We ran DFT (r2SCAN) on K2(NO2)(NO3) (space group Pmc21) and found that its STH level depth is 3.08 eV and its E$_{ST}$(h⁺) is 1.44 eV.

We ran DFT (r2SCAN) on N$_{4}$H$_{16}$KMgZn$_{6}$In$_{2}$F$_{21}$ (space group C2, #5) and found that its STH level depth is 3.07 eV and its E$_{ST}$(h⁺) is 1.46 eV.

We ran r²SCAN+rVV10 on Zr$_{4}$O$_{11}$H$_{6}$ (space group C2, #5) and found that its STH level depth is 2.94 eV, its E$_{ST}$(h⁺) is 1.34 eV and its depth of the self-trapped hole level on O is 2.94 eV.

We ran r²SCAN+rVV10 on In$_{2}$TlF$_{7}$ (space group Imm2, #44) and found that its STH level depth is 2.92 eV and its E$_{ST}$(h⁺) is 1.44 eV.

When NbTaLi$_{2}$O$_{6}$ (space group R3, #146) is calculated with DFT (r2SCAN), the STH level depth is 2.12 eV and the E$_{ST}$(h⁺) is 0.75 eV.

When Na6LiAl3Ge2O12 (space group Pc) is calculated with DFT (r2SCAN), the STH level depth is 2.39 eV and the E$_{ST}$(h⁺) is 1.01 eV.

We ran DFT (r2SCAN) on Zn$_{7}$GeS$_{8}$H$_{8}$Cl$_{8}$ (space group P1, #1) and found that its STH level depth is 2.38 eV and its E$_{ST}$(h⁺) is 1.05 eV.

We ran DFT (r2SCAN) on PaNaO$_{3}$ (space group R-3, #148) and found that its STH level depth is 1.25 eV and its E$_{ST}$(h⁺) is 0.48 eV.

When Sr$_{2}$B$_{5}$O$_{9}$(OH)·H$_{2}$O (space group P1, #1) is calculated with DFT (r2SCAN), the STH level depth is 2.69 eV and the E$_{ST}$(h⁺) is 1.16 eV.

We ran DFT (r2SCAN) on Mo$_{2}$CaO$_{7}$ (space group P2$_{1}$, #4) and found that its STH level depth is 1.76 eV, its E$_{ST}$(h⁺) is 0.80 eV and its depth of the self-trapped hole level on O is 1.76 eV.

When Tm$_{2}$BaO$_{4}$ (space group Pnma, #62) is calculated with DFT (r2SCAN), the STH level depth is 1.47 eV and the E$_{ST}$(h⁺) is 0.44 eV.

When Sn$_{2}$AlLiF$_{12}$ (space group P-31c, #163) is calculated with DFT (r2SCAN), the STH level depth is 3.74 eV, the E$_{ST}$(h⁺) is 1.55 eV and the energy barrier for small-polaron hopping of holes is 0.04 eV.